Calculated properties

crystal  symmetry  case  method  remark  result
orthorhombic BaBiCdPSr  Cmc2_1  -  PET-OMat-S (machine-learned potential)  -  bulk modulus 34 GPa
(10-10)-oriented hexagonal HfPdSi surface  P-62m  13.2 Å film  r²SCAN+rVV10+SOC  doubtful: it includes the strain energy of another functional's geometry  surface energy 2.3 J/m²
trigonal Ni3RhSe8  P-3m1  neutral Se-site vacancy (V(Se)) (next to 2 Ni and 1 Rh), 36-atom cell, from the pure elements  r²SCAN+D3(BJ)  -  formation energy 1.5 eV
FePtCu2  P4mm  (110) surface, 7.6 Å film  DFT-PBEsol  -  density of states within about 0.2 eV of the Fermi level 0.714 states/eV per atom; spin polarisation near the Fermi level -45.04 %; largest spin moment on one atom 2.999 μB
pyrite-type N2Sn  -  -  WC  -  calculated band gap 1.2 eV
Sn3Ge2SiN8  R3m  neutral Ge vacancy (6-fold site), 56-atom cell, from the pure elements  DFT (LDA)  doubtful: it includes the strain energy of another functional's geometry  formation energy 6.4 eV
Ti5Rh4Pt  P4/mmm  (110) surface, 4.1 Å film  DFT (LDA)  -  calculated band gap 0.0 eV
HfZr2TiS6O2  C2  -  SevenNet-l3i5 (machine-learned potential)  -  highest zone-centre vibration of the computed cell 649.9 cm⁻¹
Hf3TaNb2C6  C2/m  (010) surface, 4.8 Å film  DFT-PBEsol  -  surface energy 3.7 J/m²
(11-20)-oriented hexagonal AuInZr surface  P6_3mc  4.6 Å film  TM  -  work function 4.3 eV
(110)-oriented monoclinic As2BK3 surface  C2/c  12.6 Å film  DFT (LDA)  doubtful: it includes the strain energy of another functional's geometry  surface energy 0.3 J/m²
(110)-oriented cubic GaIrRhZn surface  F-43m  4.2 Å film  rev-vdW-DF2  -  density of states within about 0.2 eV of the Fermi level 1.038 states/eV per atom